Calculated properties

| Crystal | Symmetry | Method | Shear modulus G [GPa] | E-modulus [GPa] | Lateral contraction ratio ν | Density ρ [g/cm³] | B [GPa] | Universal anisotropy |
|---|---|---|---|---|---|---|---|---|
| Ca4La2Sb3O2 | I4/mmm | r2SCAN+rVV10 | 37.3 | 92.6 | 0.24 | 4.88 | 59.6 | 0.61 |